Simulation summary

Crystal	Symmetry	Theory	Remark	Formation energy [eV per atom]
Cr$_2$MnO$_8$Ta	Cmmm	DFT-LDA	not the ground state; doubtful: it includes the strain energy of another functional's geometry	-2.50